DFT results

r2SCAN+U run on Cr3O8Tl (#147) finished: total m_s (with SOC) = 3.00 μB per formula unit